According to LAK on r2SCAN geometries, an In atom (bonded to 5 O at 2.05 to 2.25 Å) in amorphous In-Ga-Zn oxide (In:Ga:Zn = 5:1:3) (defect-free, quenched sample 5) (remark: such values missed their lab check, which had only other elements; a learned potential made the glass) has a quadrupole coupling C_Q of ¹¹⁵In of 244 MHz.
According to LAK on r2SCAN geometries, an In atom (bonded to 6 O; 2.74 Å from the defect) at interstitial H (charge +1; as a hydroxyl; nearest metals Zn at 2.4 Å, Zn at 2.6 Å, In at 2.7 Å, In at 2.9 Å and In at 2.9 Å) in amorphous In-Zn oxide (In:Zn = 2:1) (remark: such values missed their lab check, which had only other elements; a learned potential made the glass) has a quadrupole coupling C_Q of ¹¹⁵In of 161 MHz.
According to DFT (r2SCAN), an In atom (bonded to 6 O; 3.04 Å from the defect) at interstitial H (charge -1; as a hydroxyl; nearest metals Zn at 2.5 Å, Zn at 2.7 Å, In at 2.8 Å, In at 2.8 Å and In at 3.0 Å) in a-InZnO (In:Zn = 1:1) (remark: such values missed their lab check, which had only other elements; a learned potential made the glass; it may ionize in a larger cell; metals trap two of the electrons, and in HSE06 such forms are almost never as stable as charge +1) has a quadrupole coupling C_Q of ¹¹⁵In of -190 MHz and a field-gradient asymmetry η of 0.59.
According to DFT (r2SCAN), an In atom (bonded to 6 O; 3.44 Å from the defect) at an O vacancy holding one H (charge +1; as H on metal; the missing O was bonded to 2 In and 2 Ga; nearest metals Ga at 1.9 Å, In at 2.3 Å, Ga at 2.5 Å, In at 2.8 Å and Ga at 3.6 Å) in a-In–Ga–Zn–O with cation ratio In:Ga:Zn = 2:3:1 (remark: such values missed their lab check, which had only other elements; a learned potential made the glass) has a quadrupole coupling C_Q of ¹¹⁵In of -244 MHz and a field-gradient asymmetry η of 0.85.